Calculations on Sn5GeSi3C3 (Cm) with DFT (LDA) yield a density of states within about 0.4 eV of the Fermi energy of 0.097 states/eV per atom.

Calculations on orthorhombic MoSnPb (Ima2) with mBEEF yield a density of states within about 0.4 eV of the Fermi energy of 0.490 states/eV per atom and an energy relative to the composition-weighted average of MoSn2 and MoPb2 in their I4/mcm forms of 14.25 meV/atom.

With rVV10, we obtain for rhombohedral Sn3Te5Se (R3) a density of states within about 0.4 eV of the Fermi energy of 0.613 states/eV per atom, a frequency of the highest optical mode at Γ in the computed cell of 138.2 cm⁻¹ and an energy relative to the composition-weighted average of SnSe2 and SnTe2 in their P-3m1 forms of 8.155 meV/atom.

With SG4, we obtain for monoclinic ZrNbPd2Ga2 (Pm) a density of states within about 0.4 eV of the Fermi energy of 0.585 states/eV per atom.